First-principles data

ZrTiSnS6, nanosheet
functional: LDA
remark: doubtful
ionization energy: 6.55 eV

monoclinic Bi2STeI2 [#6], nanosheet, number of layers: 2
functional: rVV10
remark: doubtful
ionization energy: 6.28 eV

trigonal SrAg2Te2(10-11) slab [#164], thickness t = 7.1 Å
functional: LDA
ionization energy: 4.54 eV

hexagonal CeBr3(0001) slab [#176], thickness t = 12.9 Å
functional: PBEsol
ionization energy: 4.51 eV

orthorhombic GeTe [#19], nanosheet, number of layers: 2
functional: HLE17
ionization energy: 5.94 eV

orthorhombic Ba3Cu2O5(010) slab [#71], thickness t = 4.0 Å
functional: HSE12s+SOC
remark: doubtful: this k-mesh is coarse for a metal
ionization energy: 3.37 eV

tetragonal Al5PSb4(100) slab [#82], thickness t = 19.0 Å
functional: mTASK
ionization energy: 4.70 eV

monoclinic InSnI3(110) slab [#12], thickness t = 4.3 Å
functional: r2SCAN
ionization energy: 5.96 eV